Q: What does r2SCAN, against HSE06's band edges give for Cl(i) in CdCu2SiS4 (#31)?
A: The defect donor level below the conduction band edge is 1.42 eV, the acceptor ionisation energy (EA − EV) is 0.91 eV and the distance of the deepest charge transition level from the closer band edge is 0.91 eV.

Q: What does r2SCAN, against HSE06's band edges give for H(i) in Mg3TeO6 (#148)?
A: The defect donor level below the conduction band edge is 1.53 eV, the distance of the deepest charge transition level from the closer band edge is 1.53 eV and the formation energy of interstitial H⁺ with the Fermi level at the valence band maximum is -1.93 eV.

Q: What does r2SCAN+rVV10, against HSE06's band edges give for interstitial P in HgCd3S4 (P-43m)?
A: The defect donor level below the conduction band edge is 0.11 eV, the acceptor ionisation energy (EA − EV) is 1.60 eV and the distance of the deepest charge transition level from the closer band edge is 0.63 eV.

Q: What does r2SCAN+rVV10, against HSE06's band edges give for Zn(i) in HgAg2GeTe2S2 (#5)?
A: The defect donor level below the conduction band edge is 0.07 eV and the distance of the deepest charge transition level from the closer band edge is 0.07 eV.